RuAl (space group Pm-3m), randomly placed Ag atoms on Ru sites, 2.8 per 100 lattice sites, or 6% of the Ru sites, atoms at rest, averaged over directions by LDA + Kubo-Greenwood on PBEsol geometries -> residual resistivity 10.8 μΩ cm, residual resistivity per defect concentration 3.8 μΩ cm per % of sites
rhodium metal (Rh) (space group Fm-3m, cubic), randomly distributed Ga_Rh substitutional defects, mean over directions with stationary atoms, 12.0 defects for every 100 sites of the host lattice by PBEsol + Kubo-Greenwood -> residual resistivity 41.1 μΩ cm, residual resistivity per defect concentration 3.4 μΩ cm per % of sites